Task: estimate the PBEsol result for the band of the bend of OH bonded to Hf and Ru (mixed with the antisymmetric Ru-C stretch of CH bonded to two C and Ru; the lower in wavenumber of 2 such; one mode per cell) at the reacting site after the step O-H* + Ru(EtCp)(dmpd) → O-Ru(EtCp)* + Hdmpd (dmpd = 2,4-dimethylpentadienyl) on hydroxylated monoclinic HfO2(-111), with 2.3 terminal OH and 2.3 bridging OH per nm² (1.3 nm² cell) (remark: not checked against measurements; the product may have lower forms).
Answer: surface-normal component of the infrared intensity per cell 8.5 km/mol